First-principles data

Q: What does r²SCAN give for Li2Mn2GeO5 (Imm2)?
A: The gain of a spin spiral over the lowest collinear order is 21.8 meV per magnetic atom, the twist of the spin spiral is 437 ° per nm, the period of the spin spiral is 8 Å and the angle from collinear of the spiral's nearest spins that turn is 46 °.